DFT results

Compound & Symmetry & System & Theory & Remark & Result \\
\hline
wurtzite AlN(0001) film sandwiched between two Ta(110) electrodes under short-circuit boundary conditions & - & t$_{FE}$ = 8 cation layers, Ta (bcc) strained to the FE, abrupt interfaces, single domain & LDA on r2SCAN+rVV10 geometries & the same calculation in HSE06 missed its lab check & electron barrier (interface that the polarization points away from) 1.83 eV; electron barrier (interface that the polarization points toward) 2.34 eV; hole barrier (interface that the polarization points away from) 2.51 eV; hole barrier (interface that the polarization points toward) 2.00 eV \\
H2O/2OH defect from one additional water molecule in amorphous In-Ga-Zn-O (cation composition 1:2:1) & - & - & DD-PBE0 & a learned potential made the glass; not checked against measurements, and a related check on crystals missed & standard deviation over sites beside voids of the energy as two hydroxyls less that as the whole molecule 0.25 eV \\
third transition state in the aqueous cleavage of the Si-C bond of SiF3-CH3 (a cluster model of a low-k organosilicate) by NH2O⁻ & - & 3 further explicit waters, etchant at 1 mol/L, associative path; at this point: Si-C breaks and H transfer & B3LYP-D4/C-PCM & - & Si-C distance (bond to the leaving group) 2.270 Å; magnitude of the imaginary frequency 1208 cm-1 \\
trimolybdenum silicide & No. 223 & anti-site disordering, long-range order parameter S = 0.89, with 1 fully ordered and 0 fully disordered & PBEsol & - & shortest distance from Si to the nearest Si 2.56 Å; shortest distance from Si to the nearest Mo 2.36 Å; shortest distance from Mo to the nearest Mo 2.39 Å \\
polar orthorhombic (Pca21) ZrO2 with Ca on 3.12% of the cation sites and Nb on 6.25% of the cation sites & - & stress-free, one quasi-random Zr29Nb2CaO64 cell & LDA & not checked against measurements & lattice constant a 5.212 Å; lattice constant b 5.011 Å; lattice constant c 5.030 Å \\
elementary step Al(CH$_{3}$)Br$_{2}$* + * → AlBr$_{2}$* + CH$_{3}$* on W(110) & - & - & harmonic transition-state theory on rev-vdW-DF2 & this method missed its lab check on barriers; a bond is so stretched that an adsorbate may be little more than its pieces; only an estimate, as no saddle converged; a reactant or product has no intact minimum & log10 of the backward rate constant in s⁻¹ (300 °C, per site at unit coverages) -7.1 \\
SiHI$_{2}$ on Si-terminated CoSi$_{2}$(111) with 16.1 preadsorbed Si atoms per nm² & - & in-plane cell area 1.12 nm² & r2SCAN+rVV10//rev-vdW-DF2 & the same calculation in rev-vdW-DF2 missed its lab check on clean surfaces & formation energy (against HI(g), SiH4(g) and H2(g)) -2.48 eV \\
product complex for the gas-phase ligand-exchange reaction Ga(C₂H₅)₃ + AlCl₃ → Ga(C₂H₅)₂Cl + Al(C₂H₅)Cl₂ & - & singlet state & r2SCAN-D4//ωB97X-D3(BJ) & not checked against measurements & enthalpy at 298 K relative to the separated reactants -148.2 kJ/mol \\
zinc-blende-type ZnO alloyed with Be at a cation fraction of 16.7% & - & cell and ions relaxed to zero stress, single Zn$_{40}$Be$_{8}$O$_{48}$ SQS cell & HSE06 on r2SCAN+rVV10 geometries & not checked against measurements & highest filled level relative to the wurtzite phase's (aligned at the anions) 0.01 eV; lowest empty level relative to the wurtzite phase's (aligned at the anions) -0.12 eV \\
TiN(100) (clean surface) & - & surface Ti atom (bonded to 5 N, and to O of the adsorbate; 0.1 Å below the adsorbate-free surface's top heavy atom) beside intact adsorbed SiMe3(OEt), adsorption density 0.86 nm⁻² & r2SCAN on r2SCAN+rVV10 geometries & - & Bader charge of Ti (ground state) 1.86 e; Bader charge of Ti (with the core hole, counting its charge) 1.49 e \\
Ir(111), with a quarter layer of O in fcc hollows (2×2) & - & reacted SiH3(NiPr2) (split into C6H14NSi (on Ir and O), 2 × H (on Ir) and OH (with O from the slab, with no bond to the surface)), coverage 0.98 per nm² & r2SCAN on r2SCAN+rVV10 geometries & other products may be lower & work function with the adsorbate 4.92 eV \\
t-phase ZrO$_{2}$ (P42/nmc) with 6.25% Er (cation-site basis) and 1.56% compensating O vacancies (O-site basis) & - & epitaxially strained to the (001) plane of the polar phase at 0% biaxial strain, in its own lowest-energy orientation, single Zr$_{30}$Er$_{2}$O$_{63}$ SQS & PBEsol & the same calculation in r2SCAN+rVV10 missed its lab check & mean static permittivity (at fixed strain) 49.3; static permittivity normal to the film (at fixed strain, with its fourfold axis in the film's plane) 64.2; lowest principal static permittivity (at fixed strain) 21.3; middle principal static permittivity (at fixed strain) 58.3; highest principal static permittivity (at fixed strain) 68.3 \\
4H-carborundum & No. 186 & silver interstitial, M$_{tot}$ = 0 μ_B at q = +1, M$_{tot}$ = 1 μ_B at q = 0 & r2SCAN & one charge is never the lowest (negative U); from an extrapolated curve; such values missed their lab check & relaxation energy (charge 0, from the geometry of charge +1) 1.36 eV \\
indium gallium zinc oxide & No. 10 & complex of a fluorine interstitial and a fluorine interstitial, Ga and Zn ordered in rows, charge -1, spin 1/2, about Cs symmetry, nucleus: In with 6 O at 2.14 to 2.24 Å, 3.12 Å from the atom with the most spin & HSE06 & this charge is never the stable one & net spin on the atom (in its Voronoi cell) -0.003 electrons; net s spin on the atom (in its PAW sphere) -0.001 electrons; net p spin on the atom (in its PAW sphere) -0.002 electrons \\
substitutional As on the B site (As_B) in freestanding monolayer h-BN & - & - & HSE06 & such values missed their lab check & transition level above valence band (+1/0) -0.44 eV; transition level relative to the vacuum level (+1/0) -7.01 eV \\
amorphous SiO$_{2}$ surface bearing 4.1 OH groups per nm² & - & reaction O-H* + (O)2SiH(NMe2)* → (O)3SiH* + HNMe2 (later ligand exchange; following O-H* + SiH(NMe2)3 → O-SiH(NMe2)2* + HNMe2 and then O-H* + O-SiH(NMe2)2* → (O)2SiH(NMe2)* + HNMe2; the grafted Si is bonded to two O of the surface), A = 1.45 nm² per surface cell & transition-state theory on RPBE//r2SCAN+rVV10 & r2SCAN+rVV10 missed its lab check on barriers; may be largely strain; one patch of a glass that a learned potential made; the products lie above the transition state & log10 of the rate constant of crossing the barrier in s⁻¹ (100 °C) 1.2; log10 of the rate constant of crossing the barrier in s⁻¹ (200 °C) 3.4; log10 of the rate constant of crossing the barrier in s⁻¹ (300 °C) 4.9; log10 of the rate constant of crossing the barrier in s⁻¹ (400 °C) 5.9 \\